Simulation summary

HSE06 on r2SCAN geometries predicts that an O atom (bonded to 3 Ga; 2.36 Å from the defect) at an O vacancy (charge +2; the missing O was bonded to 3 Ga; nearest metals Ga at 1.7 Å, Ga at 2.3 Å, Ga at 2.3 Å, Ga at 3.4 Å and Ga at 3.6 Å) in amorphous In-Ga-Zn-O (In:Ga:Zn = 1:4:1) (remark: such values missed their lab check; a learned potential made the glass) has a C_Q (e²qQ/h) of ¹⁷O of 5.52 MHz.

r2SCAN predicts that an O atom (bonded to 2 Ga and 1 Zn; 3.00 Å from the defect) at interstitial H (charge -1; as H on metal; nearest metals Ga at 1.5 Å, Ga at 2.5 Å, Ga at 2.8 Å, Ga at 2.9 Å and Ga at 2.9 Å) in amorphous Ga-Zn oxide (Ga:Zn = 5:1) (remark: such values missed their lab check; a learned potential made the glass; usually not the lowest form at this charge; includes a lasting rearrangement of the glass; the sign means little, as η is near 1) has a C_Q (e²qQ/h) of ¹⁷O of 4.67 MHz and an EFG tensor asymmetry of 0.94.

HSE06 on r2SCAN geometries predicts that an O atom (bonded to 4 In; 3.12 Å from the defect) at interstitial H (charge -1; as a hydroxyl; nearest metals Zn at 2.4 Å, In at 2.6 Å, In at 2.9 Å, In at 3.0 Å and In at 3.0 Å) in amorphous In-Zn oxide (In:Zn = 5:1) (remark: such values missed their lab check; a learned potential made the glass; the structure isn't a minimum in HSE06; it may ionize in a larger cell; metals trap two of the electrons, and in HSE06 such forms are almost never as stable as charge +1; includes a lasting rearrangement of the glass) has a C_Q (e²qQ/h) of ¹⁷O of -2.08 MHz.

LAK on r2SCAN geometries gives an O atom (bonded to 1 In and 3 Zn at 1.94 to 2.12 Å) in amorphous ternary oxide containing indium and zinc in a mole ratio of 1 to 5 (quenched, defect-free, sample ID 6) (remark: such values missed their lab check; a learned potential made the glass) a C_Q (e²qQ/h) of ¹⁷O of 2.06 MHz.

HSE06 on r2SCAN geometries gives an O atom (bonded to 4 In; 3.84 Å from the defect) at interstitial H (charge -1; as H on metal; nearest metals In at 1.9 Å, In at 2.0 Å, In at 2.8 Å, In at 3.3 Å and In at 3.6 Å) in amorphous In$_2$O$_3$ (a-In$_2$O$_3$) (remark: such values missed their lab check; a learned potential made the glass; usually not the lowest form at this charge) a C_Q (e²qQ/h) of ¹⁷O of 1.85 MHz.

HSE06 on r2SCAN geometries gives an O atom (bonded to 3 Ga; 2.50 Å from the defect) at an O vacancy holding two H (charge +2; as one H on metal and a hydroxyl; the missing O was bonded to 3 Ga; nearest metals Ga at 1.8 Å, Ga at 2.1 Å, Ga at 2.1 Å, Ga at 3.1 Å and Ga at 3.6 Å) in amorphous ternary oxide containing indium and gallium in a mole ratio of 1 to 5 (remark: such values missed their lab check; a learned potential made the glass) a C_Q (e²qQ/h) of ¹⁷O of 5.26 MHz.

r2SCAN with semicore states predicts that an O atom (bonded to 1 In, 1 Ga and 1 Zn at 1.81 to 2.13 Å) in amorphous In-Ga-Zn-O (In:Ga:Zn = 3:2:1) (quenched, defect-free, sample ID 7) (remark: such values missed their lab check; a learned potential made the glass) has a C_Q (e²qQ/h) of ¹⁷O of 4.86 MHz.

HSE06 on r2SCAN geometries predicts that an O atom (bonded to 1 In, 1 Ga and 1 Zn; 3.18 Å from the defect) at an O vacancy (charge 0; the missing O was bonded to 1 In, 2 Ga and 1 Zn; nearest metals In at 1.6 Å, Ga at 2.0 Å, Zn at 2.1 Å, Ga at 2.2 Å and Zn at 3.6 Å) in amorphous In-Ga-Zn-O (In:Ga:Zn = 1:3:2) (remark: such values missed their lab check; a learned potential made the glass) has a C_Q (e²qQ/h) of ¹⁷O of 4.83 MHz.